Formula; System; Functional; Remark; Result
amorphous SiO2 surface bearing 4.1 OH groups per nm²; "reaction [C2H3O2]* + HfI4 → I* + [C2H3O2]HfI3 at a full inhibitor layer of acetic acid (bound by AcOH + OH* → C2H3O2* + H2O; 3.4 per nm²), less one molecule per cell,, 1.45 nm² cell, gas at 10 Pa"; transition-state theory on optB88-vdW//r²SCAN+rVV10; "not checked against measurements; one patch of a glass that a learned potential made; the slab has a lower form; with estimated vibrations"; log k (base 10, k in s⁻¹) for the surface reaction from the adsorbed state at 250 °C -3.0
a-Si3N4 with 4.3 NH2/nm² and 4.3 NH/nm²; "reaction [C5H7O2]* + Hf(MeCp)2Me2 → Me* + [C5H7O2]Hf(MeCp)2Me (Hf(MeCp)2Me2 = dimethylbis(methylcyclopentadienyl)hafnium) at a full inhibitor layer of acetylacetone (enol) (bound by Hacac + NH2* → C5H7O2* + NH3; 3.4 per nm²), less one molecule per cell,, 1.16 nm² cell, gas at 10 Pa"; transition-state theory on rev-vdW-DF2//r²SCAN+rVV10; "not checked against measurements; from a constrained structure, not a true saddle; its edge-sharing tetrahedra may be unusually reactive; one patch of a glass that a learned potential made; the slab has a lower form; with estimated vibrations"; log k (base 10, k in s⁻¹) for the surface reaction from the adsorbed state at 250 °C -28.1
pristine W(110); "reaction [C5H4N]* + HfI4 → I* + [C5H4N]HfI3* at a full inhibitor layer of pyridine (bound by pyridine → C5H4N* + ½ H2; 4.7 per nm²), less one molecule per cell,, 1.48 nm² cell, gas at 10 Pa"; transition-state theory on rev-vdW-DF2//r²SCAN+rVV10; "not checked against measurements; from a constrained structure, not a true saddle; the top may be a constrained point on the way into the layer; with estimated vibrations"; log k (base 10, k in s⁻¹) for the surface reaction from the adsorbed state at 250 °C 3.6
pristine Cu(111); "reaction RuO4 → RuO4* (between the inhibitors) at a full inhibitor layer of benzotriazole (bound by benzotriazole → C6H4N3* + ½ H2; 4.7 per nm²), 1.48 nm² cell, gas at 10 Pa"; transition-state theory on optB88-vdW//r²SCAN+rVV10; "not checked against measurements; from a constrained structure, not a true saddle; the adsorbed precursor is ionized, so this holds only at about one per cell; the inhibitors move aside, over an unknown barrier; the top may be a constrained point on the way into the layer; with estimated vibrations"; log k (base 10, k in s⁻¹) for the surface reaction from the adsorbed state at 250 °C -3.7
amorphous Al2O3 surface bearing 7.2 OH groups per nm²; "reaction Ru(tmm)(CO)3 → Ru(tmm)(CO)2* + CO (Ru(tmm)(CO)3 = tricarbonyl(trimethylenemethane)ruthenium) at a full inhibitor layer of acetylacetone (enol) (bound by Hacac + OH* → C5H7O2* + H2O; 3.6 per nm²), 1.11 nm² cell, gas at 10 Pa"; transition-state theory on ωB97M-V//r²SCAN+rVV10; "not checked against measurements; a higher saddle may lie on the way; a surface atom is drawn up, over an unknown barrier; an unconfirmed saddle; one patch of a glass that a learned potential made; the slab has a lower form; with estimated vibrations"; log k (base 10, k in s⁻¹) for the surface reaction from the adsorbed state at 250 °C -10.7
pristine Mo(110); "reaction MoCl5 → MoCl4* + Cl* at a full inhibitor layer of HCOOH (bound by HCOOH → CHO2* + ½ H2; 7.2 per nm²), less one molecule per cell,, 1.54 nm² cell, gas at 10 Pa"; transition-state theory on optB88-vdW//r²SCAN+rVV10; "not checked against measurements; from a constrained structure, not a true saddle; the inhibitors move aside, over an unknown barrier; with estimated vibrations"; log k (base 10, k in s⁻¹) for the surface reaction from the adsorbed state at 400 °C 6.8
amorphous HfO2 surface bearing 6.7 OH groups per nm²; "reaction [CH3O3S]* + Hf(NMe2)4 → NMe2* + [CH3O3S]Hf(NMe2)3* (Hf(NMe2)4 = tetrakis(dimethylamido)hafnium) at a full inhibitor layer of methanesulfonic acid (bound by MeSO3H + OH* → CH3SO3* + H2O; 4.2 per nm²), 1.19 nm² cell, gas at 10 Pa"; transition-state theory on optB88-vdW//r²SCAN+rVV10; "not checked against measurements; from a constrained structure, not a true saddle; one patch of a glass that a learned potential made; the constraint may raise the top; with estimated vibrations"; log k (base 10, k in s⁻¹) for the surface reaction from the adsorbed state at 250 °C -5.6
pristine Ru(0001); "reaction Ru(tmm)(CO)3 → Ru(tmm)(CO)2* + CO* (Ru(tmm)(CO)3 = tricarbonyl(trimethylenemethane)ruthenium) at a full inhibitor layer of butylamine (bound by BuNH2 → C4H10N* + ½ H2; 2.5 per nm²), 1.57 nm² cell, gas at 10 Pa"; transition-state theory on rev-vdW-DF2//r²SCAN+rVV10; "not checked against measurements; from a constrained structure, not a true saddle; the inhibitors move aside, over an unknown barrier; the rate leaves out the wait in a deeper state, so may be far too fast; the top may be a constrained point on the way into the layer; with estimated vibrations"; log k (base 10, k in s⁻¹) for the surface reaction from the adsorbed state at 250 °C 2.0
pristine Pt(111); "reaction [C6H15O3Si]* + MoO2Cl2 → Cl* + [C6H15O3Si]MoO2Cl* at a full inhibitor layer of trimethoxy(propyl)silane (bound by Si(nPr)(OMe)3 → SiC6H15O3* + ½ H2; 1.8 per nm²), 1.67 nm² cell, gas at 10 Pa"; transition-state theory on optB88-vdW//r²SCAN+rVV10; "not checked against measurements; from a constrained structure, not a true saddle; the top may be a constrained point on the way into the layer; with estimated vibrations"; log k (base 10, k in s⁻¹) for the surface reaction from the adsorbed state at 400 °C 10.5
hydrogen-terminated silicon (110) surface with one H atom on each topmost Si; reaction Si-H* + BCl3 → Si-BCl2* + HCl, 1.25 nm² cell, gas at 10 Pa; transition-state theory on ωB97M-V//r²SCAN+rVV10; "r2SCAN+rVV10 missed its lab check on sticking probabilities; with estimated vibrations"; log k (base 10, k in s⁻¹) for the surface reaction from the adsorbed state at 250 °C -9.7
Cu2O(100) with a bridging OH density of 5.6 nm⁻², as a model of the native oxide on Cu; "reaction Hf(NMe2)4 → Hf(NMe2)3* + NMe2* (Hf(NMe2)4 = tetrakis(dimethylamido)hafnium) at a full inhibitor layer of aniline (bound by aniline + OH* → C6H6N* + H2O; 4.2 per nm²), 1.43 nm² cell, gas at 10 Pa"; transition-state theory on optB88-vdW//r²SCAN+rVV10; "not checked against measurements; from a constrained structure, not a true saddle; with estimated vibrations"; log k (base 10, k in s⁻¹) for the surface reaction from the adsorbed state at 250 °C -43.9
TiN(100) (clean surface); "reaction [C4H7O]* + Hf(NMe2)4 → NMe2* + [C4H7O]Hf(NMe2)3* (Hf(NMe2)4 = tetrakis(dimethylamido)hafnium) at a full inhibitor layer of butanal (bound by butanal → C4H7O* + ½ H2; 5.6 per nm²), less one molecule per cell,, 1.78 nm² cell, gas at 10 Pa"; transition-state theory on optB88-vdW//r²SCAN+rVV10; "not checked against measurements; an unconfirmed saddle; with estimated vibrations"; log k (base 10, k in s⁻¹) for the surface reaction from the adsorbed state at 250 °C -8.9